Calculated properties

At the HSE06-D3(BJ) level, the band of the Si-O stretch of OH bonded to Si (mixed with the bend of OH bonded to Si; motion of the slab's own bonds; the lower in wavenumber of 2 such; one mode per cell) at the reacting site after the step O-HfCl3* + H2O2 → O-HfCl2(OOH)* + HCl (earlier: HfCl4 binds at O-H and loses Cl as HCl) on α-cristobalite SiO2(101) with 4.9 single silanols per nm² (1.6 nm² cell) (remark: not checked against measurements; the product may have lower forms) shows an IIR per cell (E ⊥ surface) of 80 km/mol.